Mg4S2SeTe in #121 by r²SCAN+rVV10 => ΔEf -1.44 eV/atom
γ-Ni2SiO4, (110) plane strained biaxially by +1.6% by Hartree-Fock => magnetic moment 0.57 μ_B/atom
Nb3SnS8 in #164 by rVV10 (remark: doubtful: the cell and its end members may not have kept one structure) => E_mix (ref. SnS2 and NbS2, both P-3m1) 52.01 meV per atom
SrPdO3 in C2/m, on the lattice of BaPdO3 by r²SCAN+D3(BJ)-ATM => lowest optical-branch frequency at the BZ center (negative for an imaginary mode) -89.54 1/cm, ε∞ (isotropic average) 5.172, zero-frequency electronic refractive index (directional average) 2.274
SrCoO6I in P312 by BLYP (remark: without LO-TO splitting) => highest Γ-point phonon frequency 613 1/cm
Ta2AlCo5 in #21, +2.4% strain along the [100] axis, no transverse cell relaxation by DFT (r2SCAN) (remark: without LO-TO splitting) => highest Γ-point phonon frequency 366 1/cm
MgLu2TiO6 in R-3 by PET-OMAD-S (machine-learned potential) => elastic stiffness constant C44 60.89 GPa, Poisson's ratio (Hill) 0.284, speed of sound (longitudinal, polycrystalline) 5.405 km s⁻¹, transverse acoustic velocity vT in polycrystalline form 2.969 km s⁻¹, θD from the mean sound velocity 434.1 K
CdCN2 in #166 by DFT (PBEsol) => static relative permittivity 12.2
Nb10SnPb in C2/m, -2.25% uniaxial strain along [100] by PET-OMAD-S (machine-learned potential) => lowest optical-branch frequency at the BZ center (negative for an imaginary mode) 68.46 1/cm
Ge3Ga3Sb3Se2S in #157 by r²SCAN+D3(BJ)-ATM (remark: doubtful) => static relative permittivity 11.9
omega-phase Ti by PET-MAD-S 1.6 (machine-learned potential) => lowest optical-branch frequency at the BZ center (negative for an imaginary mode) 145.6 1/cm
Sc2In2AlN5 in R3m, at 8 GPa by DFT (r2SCAN) => static relative permittivity 30.8
wurtz-stannite Ag2CdSiS4, (010) plane strained biaxially by +1.6%, remaining dimensions unchanged by DFT (PBEsol) => energy difference ΔE with respect to the unstrained lattice 4.853 meV per atom, mean biaxial stress (tension positive) 2.192 GPa
SrAg2S2 in I41/amd by DFT (r2SCAN) => calculated energy gap 2.49 eV
high-pressure clinoenstatite (MgSiO3) in #15, (001) plane strained biaxially by -1.5% by SCAN0 => calculated minimum direct energy gap 8.023 eV [experimental value: unstrained MgSiO3 (enstatite, Pbca): band gap = 8.8 eV (300 K, normal-incidence specular reflectance)]
YAgOTe in #166 by MACE-MPA-0 (machine-learned potential) => lowest optical-branch frequency at the BZ center (negative for an imaginary mode) 63.72 1/cm
AgInSnTe4 in #82 by MACE-MPA-0+D3(BJ) (machine-learned potential) => polycrystalline shear modulus in the Voigt-Reuss-Hill approximation 11.49 GPa, isotropic Young's modulus in the Voigt–Reuss–Hill (VRH) scheme 30.48 GPa, elastic stiffness constant C11 35.45 GPa, elastic stiffness constant C12 25.37 GPa, elastic stiffness constant C13 25.42 GPa, elastic stiffness constant C33 39.45 GPa
RbSnP in #156 by PBEsol+SOC => hole effective mass (harmonic mean over directions) 0.354 m_e
LaScO2Te in #107 by sX-LDA => calculated minimum direct energy gap 2.442 eV
W3SnS6Se2 in #156 by r²SCAN+D3(BJ) => mass density 7.194 g/cm³, mean nearest-neighbour distance 2.469 Å, lattice constant a 3.300 Å, lattice parameter c 24.97 Å, ⟨d⟩ from the W site to its 6 NNs 2.466 Å
Ti3V2CrN6 in #12 by DFT (PBEsol) => magnetic moment 0.14 μ_B/atom
V8Au in #139, (001) plane strained biaxially by -1% by PET-OMat-S (machine-learned potential) => V/N 13.8 Å^3/atom
Ti3MoAl4 in #12 by HISS => calculated energy gap 0.00 eV
Sr4SeS2Te in #47 by PET-MAD-S 1.6 (machine-learned potential) => bulk modulus B 45 GPa
Sc3Ru2Si in P4/mmm by PET-OMat-S (machine-learned potential) => lowest optical-branch frequency at the BZ center (negative for an imaginary mode) 115.9 1/cm
AsGaO2S in #99 by MACE-MPA-0 (machine-learned potential) => V/N 14.4 Å^3/atom
MgHg2Be3S6 in Cm by SevenNet-0 (machine-learned potential) => θD from the mean sound velocity 302.7 K
TaRu3RhAl3 in #38 by OFR2 => V/N 13.8 Å^3/atom
PtZnAgSb in #216 by HISS+SOC => calculated energy gap 0.00 eV
Au2In2Sb in #164 by PET-OMAD-S (machine-learned potential) => elastic stiffness constant C44 17.36 GPa, Poisson's ratio (Hill) 0.446, speed of sound (longitudinal, polycrystalline) 2.803 km s⁻¹, transverse acoustic velocity vT in polycrystalline form 0.877 km s⁻¹, θD from the mean sound velocity 104.0 K
LiAg2SbS4 in I-4 by DFT (r2SCAN) => lattice constant a 5.776 Å, lattice parameter c 11.17 Å, mass density 4.212 g/cm³, mean nearest-neighbour distance 2.421 Å
IrPdCuGa in #216, at p = 2.5 GPa by DFT (r2SCAN) => lattice constant a 5.971 Å, mass density 13.47 g/cm³, mean nearest-neighbour distance 2.586 Å, smallest first-neighbour distance of gallium 2.586 Å, largest Ga–ligand distance in the first coordination shell 2.586 Å, volume change -1.129 %